First-principles data

RPBE gives an ordered alloy with Ga on 1 of 2 Al sites in AlN (aluminum nitride) [P6₃mc] (wurtzite structure, neutral AlGaN2 cell of symmetry P3m1, Ga fills whole (0001) planes, in shear on (10-10) along [-12-10], other stresses relaxed) a true shear stress at a shear strain of 1.4% of 1.57 GPa, a true shear stress at a shear strain of 3.5% of 3.88 GPa, a true shear stress at a shear strain of 7% of 7.57 GPa, a true shear stress at a shear strain of 10.5% of 10.9 GPa, a true shear stress at a shear strain of 14% of 13.8 GPa and a true shear stress at a shear strain of 17.5% of 16.1 GPa.
r2SCAN predicts that the 180° DW on (10-10) in wurtzite-type CuBr (the zigzag inversion boundary IDB*, at -3% biaxial strain across the polar axis) (remark: not checked against measurements; a lower form on the path isn't counted) has a domain wall energy density of -47.1 mJ/m² and a domain-wall migration barrier per unit area of 87.0 mJ/m².